First-principles data

compound & symmetry & system & method & remark & result \\
\hline
Cs2GeCS & P-6m2 & - & GGA-PBE & doubtful: it includes the strain energy of another functional's geometry & formation energy 0.38 eV/atom \\
niobium tungsten sulfide NbWS$_4$ & #8 & sheet, 1-layer & PBE+D3(BJ) & - & mean distance to the nearest neighbour 2.422 Å; height between the outermost atoms 3.160 Å; lattice constant a 3.241 Å; lattice constant b 5.626 Å \\
beryllium nickel silicide Be$_4$NiSi & #216 & Si-site Ge ($\mathrm{Ge_{Si}}$), 1/8 substitution & GGA-PBE & doubtful & density of states within about 0.4 eV of the Fermi level 0.243 states/eV per atom \\
tantalum tungsten nitride TaWN$_2$ & #25 & - & r2SCAN+D3(BJ) & - & density of states within about 0.4 eV of the Fermi level 0.378 states/eV per atom \\